First-principles data

GaN, nearest-neighbor As_{N}–P_{N} pair, charge +1, spin 1/2, about C1 symmetry, nucleus: Ga with 3 N at 1.92 to 1.93 Å and 1 As at 2.29 Å, 2.29 Å from the atom with the most spin, the higher in isotropic coupling's size of 2 such
functional: PBEsol on HSE06 geometries
⁶⁹Ga quadrupolar coupling constant CQ: 12.4 MHz
spin density integrated over the atom's Voronoi cell: 0.003 electrons

beta-Ga₂O₃, nearest-neighbor Li_{Ga}–Sn_{Ga} pair, charge +1, spin 1, on the Ga site with 4 O at a mean 1.84 Å and the Ga site with 6 O at a mean 2.00 Å, about Cs symmetry, nucleus: Ga with 4 O at 1.81 to 1.89 Å, 1.89 Å from the atom with the most spin, mean of 2 alike
functional: DD-PBE0 on HSE06 geometries
remark: the sign means little, as η is near 1
⁶⁹Ga quadrupolar coupling constant CQ: 24.0 MHz